DFT results

formula & space group & theory & volume [Å³ per atom] \\
\hline
Al2ZrO5 & Cmcm & rigid-ion Morse (force field) & 11 \\